First-principles data

According to DFT-r2SCAN, PtGdSi (space group I41md) has a net magnetic moment μ of 2.4 μ_B/atom.

According to optB86b-vdW, the (010) surface of HgCd2S2Te (space group Imm2) (12.9 Å thick film) has a calculated band-gap energy of 0.5 eV.

At the rev-vdW-DF2 level, Sn4Pt3RhCa2 (space group P-4m2) shows an average DOS within approximately ±0.4 eV of the Fermi level of 0.470 states/eV per atom.

According to DFT-HSE06, a B atom occupying a C lattice site (B_C) (next to 6 Nb) in NbTiCAs (space group P-3m1) (1 in every 8 substituted) has a substitution energy of 0.0 eV.

According to rMS-RPBEl, ε-Al8Fe5 (remark: doubtful: it includes the strain energy of another functional's geometry) has an E_form of -0.3 eV/atom.

According to DFT-PBEsol, the (110) surface of Co4NbTi5 (space group P4/mmm) (4.2 Å thick film) has a work function φ of 4.1 eV.

According to DFT-PBEsol, ordered K1.75Na0.25O (space group Imm2) (remark: doubtful) has a direction-averaged hole mass m_h (harmonic mean) of 4.497 mₑ.

At the DFT (LDA) level, an Ag atom occupying a Mo lattice site (Ag_Mo) in Mo6Ta2Ti (space group P-31m) (1 in every 18 substituted) shows an average DOS within approximately ±0.4 eV of the Fermi level of 0.764 states/eV per atom.

At the DFT-PBEsol level, a Pb atom occupying a Ba lattice site (Pb_Ba) in ZrSc2BaO6 (space group Pmn21) (1 in every 4 substituted) shows a substitution energy of 3.8 eV.

According to DFT-r2SCAN, the (11-20) surface of BiAgBa (space group P-6m2) (4.9 Å thick film) has an ionization potential (IP) of 3.2 eV.

At the PBEsol+U level, LaCrCl2F4 (space group I4/mmm) shows a cell volume per atom of 23 A^3/atom.

At the BEEF-vdW level, a neutral Mg antisite on the Zn site (Mg_Zn) in Zn3CoMg2 (space group R-3m) (24-atom supercell, elemental reference states) shows a defect formation energy of 0.6 eV.

According to EV93, a free-standing 2D crystal of Sn4TiS9Se (space group Cm) (1 monolayer) has an ionization potential (IP) of 5.8 eV.

According to DFT-PBEsol, Ge substituting for Ti (14-fold site) in Ti (space group P6/mmm) (1 in 36) has an average DOS within approximately ±0.4 eV of the Fermi level of 1.124 states/eV per atom.

At the DFT-PBEsol level, the (110) surface of Ni5Pt2Fe3 (space group P4/mmm) (3.7 Å thick film) (remark: doubtful) shows an average DOS within approximately ±0.2 eV of the Fermi level of 1.193 states/eV per atom.

According to DFT-r2SCAN, a Ga atom occupying a B lattice site (Ga_B) in CsB2TaO6 (space group Pmn21) (Ga doping level: 12.5%) (remark: doubtful: the cell isn't fully relaxed) has a calculated largest E_g near the Fermi energy of 4.248 eV and a calculated energy of the lowest unoccupied state relative to the highest occupied state of 4.248 eV.